Simulation summary

compound	space group	functional	bulk modulus B [GPa]
CaGa2Se2Te2	Cccm	PBEsol	34